{"formula": "Zr2TiNbN4", "sg": "P-6m2", "case": "neutral N vacancy (7-fold site), 72-atom cell", "xc": "r2SCAN meta-GGA", "average outward displacement of the defect's nearest neighbors [Å]": 0.020, "largest displacement magnitude among host-lattice atoms [Å]": 0.158}